First-principles data

Q: What does r2SCAN+rVV10 give for Ti2Ni (I4/mmm, No. 139)?
A: The calculated E_gap is 0.0 eV.

Q: What does WC give for B19 WIr?
A: The electronic density of states near the Fermi level (within about 0.2 eV) is 0.615 states/eV per atom and the mean magnitude of the group velocity on the Fermi surface is 5.844 10⁵ m/s.